Computed values

* clean Si(100)-p(2×2) asymmetric-dimer surface after addition of 8.5 F/nm², one impact of a neutral 25 eV Ar atom, perpendicular incidence, target point 0.1 Å from the highest Si, line 0.78 Å from F lying 1.4 Å above the top and 0.10 Å from Si lying at the top, substrate at 0 K: r2SCAN (remark: not checked against measurements; one trajectory, not a mean) permanent energy change of the relaxed substrate and any sputtered or scattered species at rest, referenced to the unbombarded substrate and free projectile 3.56 eV